formula & symmetry & method & formation energy [eV/atom] \\
\hline
Ti$_2$(SO$_4$)$_3$ & P-1 & r²SCAN+U & -2.08 \\